DFT results

wurtzite AlN [P6₃mc, No. 186], substitutional palladium impurity at the aluminum site, charge +1, spin 1, about C3v symmetry, nucleus: Al with 4 N at 1.87 to 1.91 Å, 3.02 Å from the atom with the most spin, mean of 3 alike
functional: HSE06
remark: the isotropic part lacks core polarization
isotropic ²⁷Al hyperfine coupling a: -5.03 MHz
axial ²⁷Al hyperfine coupling b (A∥ = a + 2b): 0.32 MHz

HfZrO4 [Pc], Al on Zr's site next to Ti on Hf's site, polar orthorhombic phase, Hf and Zr in alternate (001) planes, charge -2, spin 1/2, about C1 symmetry, nucleus: Al with 6 O at 1.91 to 2.12 Å, part of the defect, 4.11 Å from the atom with the most spin
functional: r2SCAN on HSE06 geometries
remark: the isotropic part lacks core polarization
isotropic ²⁷Al hyperfine coupling a: 0.42 MHz
axial ²⁷Al hyperfine coupling b (A∥ = a + 2b): 0.28 MHz